Computed values

Crystal  Case  Theory  Remark  Shortest distance from the molecule's C to the surface's Pt [Å]  Elongation of the molecule's most stretched Ru-C bond on adsorption [%]  Net Bader charge of the adsorbed molecule [e]
bare Pt(111) slab  (benzene)(1,3-cyclohexadiene)ruthenium adsorbed, supercell area of 1.07 nm²  r2SCAN+rVV10  a lower, reacted state exists; its electronic state is in doubt  2.05  12  0.55